DFT results

LAK on r2SCAN geometries gives SnO₂ (P42/mnm) doped on the O site at an atomic ratio F/(F + O) = 1.04% (5.7×10²⁰ cm⁻³) (periodic charge-neutral doping, pristine r2SCAN lattice constants, SOC not included) (remark: not checked against measurements) a scattering potential of the dopant for conduction electrons (product of cell volume and r.m.s. matrix element, wave vector change 0.57 Å⁻¹, 1.07 eV from the band edge) of 79 eV Å³.
ωB97M-V//ωB97X-D3(BJ) gives dissociative electron capture by gaseous HfCl₄(OH₂) to give HfCl₃(OH₂) + Cl⁻ (remark: not checked against measurements) a thermodynamic threshold (T = 0 K) of 1.55 eV.
r2SCAN+SOC + a Boltzmann size-effect model gives CrB-type HfAl (Cmcm) (averaged over orientations, single crystal with fully diffuse surfaces) (remark: not checked against measurements; its bulk resistivity comes from a calculation that missed its lab check) a thin-film resistivity at 295 K and 5 nm thickness of 50.1 uOhm cm, a thin-film resistivity at 295 K and 10 nm thickness of 41.0 uOhm cm, a thin-film resistivity at 295 K and 20 nm thickness of 36.5 uOhm cm and a thin-film resistivity at 295 K and 50 nm thickness of 33.9 uOhm cm.
transition-state theory on ωB97M(2)//PBE0-D3(BJ) predicts that the gas-phase reaction BH2(nPr) → BH + C3H8 (remark: not checked against measurements) has a log10 of the first-order rate coefficient at the high-pressure limit, in s⁻¹, at 200 °C of -30.7, a log10 of the first-order rate coefficient at the high-pressure limit, in s⁻¹, at 300 °C of -23.0 and a log10 of the first-order rate coefficient at the high-pressure limit, in s⁻¹, at 400 °C of -17.6.
transition-state theory on rev-vdW-DF2//r2SCAN+rVV10 predicts that the reaction Mo(PhEt)2 → Mo(PhEt)* + PhEt* (Mo(PhEt)2 = bis(ethylbenzene)molybdenum) at a full inhibitor layer of aniline (bound by aniline → C6H6N* + ½ H2; 2.6 per nm²) on clean Mo(110) surface (surface cell area 1.54 nm², p = 10 Pa) (remark: not checked against measurements; from a constrained structure, not a true saddle; its electronic state is in doubt; the inhibitors move aside, over an unknown barrier; with estimated vibrations) has a log k (base 10, k in s⁻¹) for the surface reaction from the adsorbed state at 250 °C of -46.2.
ωB97M-V/SMD//B3LYP-D4 gives the aqueous cleavage of the Ge-Ge bond of GeF3-GeH3 (a cluster model of germanium) by HF2⁻ (3 further explicit waters, etchant at 1 mol/L, associative path) (remark: this method missed its lab check; B3LYP-D4 and ωB97M-V disagree, so the saddle may be misplaced; ωB97M-V's barriers for Ge and SiGe are far above those from measured etch rates) a gas-phase ΔEel part of the activation Gibbs energy at 25 °C of 140.5 kJ/mol, a ΔΔG‡_solv (continuum model, 25 °C) of -10.7 kJ/mol, a ZPE correction to the activation free energy at 25 °C of -3.4 kJ/mol, a ΔH‡_thermal (25 °C, excl. ZPE) of -3.1 kJ/mol and an entropic contribution (−TΔS‡) to the Gibbs free energy of activation at 25 °C of 7.2 kJ/mol.
a collision-limit estimate on r2SCAN-D4//PBE0-D3(BJ) predicts that the gas-phase reaction [Mg(Me-amd)2]2 → 2 Mg(Me-amd)2 (Me-amd: N,N'-dimethylacetamidinato) (remark: not checked against measurements) has a log₁₀ of the upper-bound high-pressure-limit rate coefficient in s⁻¹ at 200 °C of 6.4, a log₁₀ of the upper-bound high-pressure-limit rate coefficient in s⁻¹ at 300 °C of 8.9 and a log₁₀ of the upper-bound high-pressure-limit rate coefficient in s⁻¹ at 400 °C of 10.6.
PBE0-D3(BJ)//ωB97X-D3(BJ) predicts that the gas-phase dissociative electron attachment e⁻ + InMe(OMe)2 → In(OMe)2⁻ + CH3 (remark: not checked against measurements) has a thermodynamic threshold (T = 0 K) of 0.03 eV.
LAK on r2SCAN geometries gives a Zn atom (bonded to 4 O at 1.96 to 2.03 Å) (the lower in coupling of 2 such) in amorphous gallium zinc oxide with an atomic Ga:Zn ratio of 1:5 (defect-free quenched configuration #1) (remark: such values missed their lab check; a learned potential made the glass) a zinc-67 quadrupolar coupling C_Q of -17.6 MHz.
r2SCAN with HSE06 band edges predicts that Bi substituting for Ga in gallium arsenide (GaAs) (remark: a charge may not be stable) has a highest stable charge q of 2 e.
ωB97X-D3(BJ) gives the gas-phase proton-transfer reaction BCl₃ + HCOOH → BCl₂OCHO + HCl a length of the newly formed B–O bond in the first product of 1.36 angstrom, a Mayer bond order of the first product's new boron–oxygen bond of 1.36, a charge on B in the first product from Hirshfeld population analysis of 0.23 e, a new H–Cl bond length in the second product of 1.28 angstrom and a MBO of the newly formed H–Cl bond in product 2 of 0.99.
r2SCAN ΔSCF gives an O atom (of a hydroxyl; neighbours Ga at 2.05 Å (which has 5 O), Ga at 2.09 Å (6 O), In at 2.38 Å (5 O); H at 0.969 Å; 0.97 Å from the defect) at interstitial H (charge -1; as a hydroxyl; nearest metals Ga at 2.3 Å, Ga at 2.4 Å, Ga at 2.5 Å, In at 2.5 Å and In at 2.8 Å) in amorphous mixed oxide of indium, gallium and zinc in the atomic proportions 2:3:1 (remark: a learned potential made the glass; it may ionize in a larger cell; metals trap two of the electrons, and in HSE06 such forms are almost never as stable as charge +1; without the cell's charged background, about 0.2 eV higher per unit of positive charge) an O 1s core-level shift (CLS) from the mean O binding energy in the pristine film of 0.49 eV.
DFT (r2SCAN) gives the 12 O atoms (those within 4 Å of the defect) at an O vacancy (charge +2; the missing O was bonded to 3 In; nearest metals In at 2.2 Å, In at 2.9 Å, In at 3.0 Å, Zn at 3.1 Å and Ga at 3.6 Å) in amorphous In-Ga-Zn oxide (In:Ga:Zn = 2:1:2) (remark: not checked against measurements; a learned potential made the glass; without the cell's charged background, about 0.2 eV higher per unit of positive charge) an average initial-state O 1s BE shift vs. the same atoms in the defect-free cell of 0.08 eV.
r2SCAN+rVV10 predicts that a B atom (bonded to 3 F, and to O of the surface) of intact adsorbed BF3 on InGaZnO₄ (amorphous, 6.9 surface OH per nm²) (adsorbed at an areal density of 0.86/nm²) (remark: one small patch, and a learned potential made the glass; the surface is metastable, as it has a lower form; partly dissociated, with a bond stretched by over 18%; a bond of the surface opens) has a minimum B–F bond length of 1.37 angstrom, a length of the longest boron–fluorine bond of 1.58 angstrom, a d(B–O_surf) of 1.42 angstrom and a vertical distance above the highest heavy atom of the adsorbate-free surface of 0.8 angstrom.
r2SCAN ΔSCF on r2SCAN+rVV10 geometries gives a C atom (in C6H16NSi; bonded to 3 H and C; one of 4 alike) of reacted SiH3(NiPr2) (split into C6H16NSi (on O) and H (on Hf)) on bare monoclinic-phase HfO₂ (-111) substrate (adsorbed at an areal density of 0.76/nm²) (remark: its lab check passed, but had no case like this; other products may be lower) a C 1s BE (vs. E_vac of the adsorbate-free surface, one-point calibration to experiment) of 290.05 eV.
ωB97X-D3(BJ) gives gaseous TaO2F⁺ (doublet, cation of: fluorodioxotantalum) a harmonic normal-mode frequency no. 1 of 6 counted from the lowest of 190 1/cm, a harmonic normal-mode frequency no. 2 of 6 counted from the lowest of 220 1/cm, a harmonic normal-mode frequency no. 3 of 6 counted from the lowest of 252 1/cm, a harmonic normal-mode frequency no. 4 of 6 counted from the lowest of 596 1/cm, a harmonic normal-mode frequency no. 5 of 6 counted from the lowest of 754 1/cm and a harmonic normal-mode frequency no. 6 of 6 counted from the lowest of 1033 1/cm.
r2SCAN on HSE06 geometries predicts that the Au–C complex (Au_Si–Cᵢ) in silicon (Si) (charge 0, spin 3/2, about Cs symmetry, nucleus: Si with 1 C at 1.83 Å, 3 Si at 2.32 to 2.50 Å and 1 Au at 2.48 Å, 1.83 Å from the atom with the most spin) (remark: a state with opposed spins is lower; the ground state is unsure; the isotropic part lacks core polarization) has a Si-29 contact hyperfine constant of 10.1 MHz and an anisotropic HF interaction constant b for ²⁹Si (defined by A∥ = a + 2b) of -5.57 MHz.
RPBE ΔSCF on r2SCAN+rVV10 geometries predicts that an Al atom (in C4H10Al; bonded to 2 C, and to O and 2 Ir of the surface) of reacted AlEt3 (split into C4H10Al (on Ir and O) and C2H5 (on O)) on Ir(111)-(2×2) with 0.25 ML of O in fcc sites (adsorbed at an areal density of 0.98/nm²) (remark: not checked against measurements; other products may be lower) has a core-level Al 2p3/2 binding-energy shift (relative to Al bonded to 3 C in gaseous AlEt3, after adding the adsorbate-free surface's work function) of -0.61 eV.
PBE0-D3(BJ) on r2SCAN+rVV10 geometries predicts that the reaction Si-O + HCl → Si-Cl + H-O of one molecule with one Si-O bond in amorphous SiO2 with one OH group to six Si (modelled as Si36O75H6) (at one 1.59 Å bond picked as typical, with the attacked Si bonded to 4 O, and the leaving O to 2 Si at an angle of 172° to the bond) (remark: the glass is a bond-switching model; the attacked bond doesn't fully break) has a computed supercell bandgap at the Γ point in the transition state of 7.05 eV and a computed Eg(Γ) of the product cell of 7.52 eV.
hybrid DFT (HSE06) predicts that hydrogen interstitial near the interface between monoclinic HfO₂(001) and amorphous SiO₂ (5.6 Å from interface 2 on the monoclinic HfO₂ side, bound to 1 O in charge state +1 and 3 Hf in charge state -1) (remark: one site in one model; the H stays a proton, with its electrons on the stack's own atoms; this method missed its lab check) has a Fermi contact coupling of 177Hf at the atom carrying the most spin, charge state 0 of 20.9 MHz.
DFT-PBEsol gives diffusion of the interstitial H along the Σ5 (310)[001] symmetric tilt grain boundary in CsCl-type RhAl (remark: not checked against measurements) a point-defect segregation energy from bulk RhAl (negative if exothermic) of -1.42 eV.
LAK ΔSCF on r2SCAN geometries gives an O atom (neighbours Ga at 1.80 Å (which has 4 O), Ga at 1.81 Å (4 O), In at 2.60 Å (6 O)) in amorphous mixed oxide of indium, gallium and zinc in the atomic proportions 2:1:1 (defect-free quenched configuration #2) (remark: not checked against measurements; a learned potential made the glass) an O 1s core-level shift (CLS) from the mean O binding energy in the pristine film of 0.13 eV.
DFT (r2SCAN) predicts that Ta solute atom in the Σ9 (221)/[1-10] symmetric tilt GB of face-centred cubic Cu (solute on the Cu site 1.6 Å away from the interface plane, boundary area of 0.77 nm² per solute atom) (remark: this method missed its lab check) has a solute binding energy relative to a substitutional site in bulk Cu, negative if bound of -0.21 eV.
PBE0-D3(BJ)//ωB97X-D3(BJ) predicts that the gas-phase dissociative electron attachment e⁻ + SiHMe2 → SiHMe⁻ + CH3 (remark: not checked against measurements) has a thermodynamic threshold (T = 0 K) of 2.05 eV.
LAK + Landauer transport gives interstitial N at the Σ3 (112)[1-10] STGB in CsCl-structured RuAl (solute coverage of 2.29 nm⁻²) (remark: the same calculation in r2SCAN missed its lab check on pure metals' clean boundaries) a change in specific resistance relative to the clean grain boundary of 0.295 fΩ m², an ASR (area-specific resistance) of 0.993 fΩ m², a R̄ of 57.5 % and a ballistic Landauer conductance per unit area of 0.5796 ×10¹⁵ S/m².
r2SCAN-D4/SMD//B3LYP-D4 with no outer waters gives the aqueous half-reaction [Ru(OH)5(H2O)]⁻ + H⁺ + e⁻ ⇌ [Ru(OH)4(H2O)2]⁻ (remark: the same calculation in ωB97M-V/SMD missed its lab check; the method's mean absolute error on like measurements is 0.26 V) a standard-state reduction potential referenced to SHE of -0.22 V.
PBE0-D3(BJ)//ωB97X-D3(BJ) predicts that gaseous GeH(GeH3) (name: (germyl)hydridogermanium) (remark: not checked against measurements) has an ionization energy (adiabatic) of 8.12 eV, a vertical electron affinity of 1.52 eV, an AEA of 1.67 eV and a vertical detachment energy of the anion of 1.71 eV.
r2SCAN+rVV10//rev-vdW-DF2 gives Cl transfer to the surface (SiH₃Cl* → SiH₃* + Cl*) on the Si-terminated C54-TiSi₂(111) slab with a preadsorbed Si adlayer of 8.8 atoms nm⁻² (periodic surface cell of 1.36 square nanometres) (remark: not checked against measurements) a reaction energy for separately adsorbed reactants and products of -0.60 eV.
r2SCAN+rVV10 gives a vacuum-separated ZrO₂ (112) slab containing 8 cation planes and constructed from the tetragonal structure (space group P42/nmc) (indices based on a 3.6 × 3.6 × 5.2 Å unit cell, F substituted for 1 O per 37 Å² on each face, 2 F per O removed) (remark: not checked against measurements; it may have no barrier to the lower form; only metastable) an interlayer relaxation between cation layers 1 and 2 relative to the bulk (numbered from the surface, averaged over both faces) of -10.3 %, an interlayer relaxation between cation layers 2 and 3 relative to the bulk (numbered from the surface, averaged over both faces) of 6.0 %, an interlayer relaxation between cation layers 3 and 4 relative to the bulk (numbered from the surface, averaged over both faces) of -1.2 % and an interlayer relaxation between cation layers 4 and 5 relative to the bulk (numbered from the surface, averaged over both faces) of 1.0 %.
r2SCAN+rVV10 gives the etch step *Al + *OH + HCl(g) → *Al-Cl + H2O(g) (HCl turning OH into H2O; once the site has reacted with 1 HCl) on adsorbate-free α-Al₂O₃(0001) (in-plane supercell area: 1.37 nm2) (remark: not checked against measurements) an E_ads before reaction (negative = bound) of -0.93 eV, a reaction energy ΔE = E(separated products) − E(separated reactants) of 0.65 eV, an E(adsorbed products) − E(separated reactants) of -0.93 eV and a ΔE_des of the gaseous product of 1.58 eV.
DFT (r2SCAN) gives Sn substituting for Mo in molybdenum disilicide (MoSi₂) (I4/mmm) a Bader charge on Sn of 0.40 e, an atomic magnetic moment of tin of 0.0 μ_B, an Ω_rel of 11.5 Å³, a minimum Sn-Si distance of 2.74 angstrom and a minimum Sn-Mo distance of 3.18 angstrom.
DFT (r2SCAN) predicts that Ta substituting for Al in aluminum arsenide (AlAs) (remark: the spin is unsure) has an unpaired electron count at charge +2 of 0.0, an unpaired electron count at charge +1 of 1, an unpaired electron count at charge 0 of 2, a local magnetic moment on the Ta atom in charge state +1, within its PAW sphere of 0.66 μ_B and a local magnetic moment on the Ta atom in charge state 0, within its PAW sphere of 1.22 μ_B.